Calculated properties

DFT-PBE gives trigonal FeZnSb2 in P-3m1 a magnetic moment of 0.3 μB per atom.
DFT (LDA) predicts that trigonal CoRhNi2Cu2 in P3m1 (2:2 superlattice) has a magnetic moment of 0.5 μB per atom.